Computed values

With GGA-PBEsol, we obtain for Ru (hcp) sigma-7 (21-30)[0001] symmetric tilt boundary containing O (Γ = 1/0.61 atoms/nm²) (remark: only its sign in r2SCAN was checked against measurements; the host has moments that may be an artifact) a Rice-Wang change in the work of separation per solute atom (negative if embrittling) (solute at its most stable site on either fracture surface) of -2.19 eV.

With rev-vdW-DF2//PBE0-D3(BJ), we obtain for the gas-phase reaction SiO → O + Si (remark: not checked against measurements) a reaction enthalpy at 298 K of 823.8 kJ/mol.